GaBSb2(11-20) surface (No. 156), film thickness 7.9 Å; DFT (PBEsol); electron affinity χ 4.2 eV